According to DFT (r2SCAN), Ta₃C₂N (space group P6₃/mmc, hexagonal) has a calculated VBM–CBM gap of 0.0 eV.
At the DFT (r2SCAN) level, BaFeO₂ (space group P4/mmm, tetragonal) shows a calculated VBM–CBM gap of 0.0 eV.
At the DFT (r2SCAN) level, the Y₄Sb₃O (112) surface (space group I-42d, tetragonal) shows a specific surface energy of 0.8 J/m^2.
At the r2SCAN+rVV10 level, Rb₃Mg₂Cl₇ (space group I4/mmm, tetragonal) shows a calculated VBM–CBM gap of 5.5 eV.